Computed values

ScAuZnIn in F-43m, #216, (110) slab, 4.7 Å thick film / r2SCAN / work function Φ 4.17 eV
La2Co4Ge3As in P4mm, #99, neutral Ge-on-Co antisite defect (Ge_Co) (next to 2 As and 2 Ge), 30-atom host supercell, chemical potentials taken from the elemental phases / r2SCAN+rVV10 (remark: doubtful: it includes the strain energy of another functional's geometry) / defect formation enthalpy ΔHf 1.33 eV
Sc5Zn4Al in P4/mmm, #123 / r2SCAN+rVV10 / volume per atom 18.4 Å³ per atom
Sr2AsCl in R-3m, #166, (11-20) slab, 11.1 Å thick film / PBEsol+D3(BJ) / EA 2.78 eV
LaCuO3 in R-3c, F substituting for O, 1 in 24 / r2SCAN (remark: doubtful) / substitutional energy -1.81 eV
Y2Pt6Si in R-3m, #166, (0001) slab, 11.5 Å thick film / AM05 / work function Φ 4.82 eV
NiAs-type niobium(II) sulfide, (10-10) slab, 11.3 Å thick film / r2SCAN / work function Φ 4.06 eV
Bi2AsS in R-3m, (11-20) surface, 6.0 Å film / HSE12s+SOC (remark: doubtful: it includes the strain energy of another functional's geometry) / specific surface energy 0.43 J/m2
K3Rb2AuO2Te in P-4m2, #115 / HSE06 / volume per atom 31.9 Å³ per atom
ScHfN2 in R-3m, (11-20) surface, 7.9 Å film / HSE12s / calculated VBM–CBM gap 0.00 eV
BaMg2Ag2Ga2 in R-3m, #166 / LDA / density of states N(E) averaged over approximately EF ± 0.2 eV 0.561 states/eV per atom
Sr3Pt4Al4 in I-42m, Zn substituting for Al, 1 in 12 / MACE-MPA-0 (machine-learned potential) / substitutional energy 0.58 eV